DFT results

Y2Ni3TiGe4 (P-4m2, #115), Mn_{Ni} defect (8-fold site), 1 in 12 by vdW-DF2 (remark: doubtful: it includes the strain energy of another functional's geometry) → energy of substitution 0.61 eV
bixbyite In2O3, Cr_{In} defect (site 1 of 2), 1 in 16 by PBEsol → energy of substitution -0.46 eV
Ba5Al6 (P-6m2, #187), Rb_{Ba} defect (5-fold site), 1 in 15 by LDA (remark: doubtful: it includes the strain energy of another functional's geometry) → energy of substitution 1.12 eV
InGa6As7 (I-4m2, #119), Sb_{As} defect (site 4 of 4), 1 in 35 by r²SCAN+SOC (remark: doubtful: it includes the strain energy of another functional's geometry) → energy of substitution 0.68 eV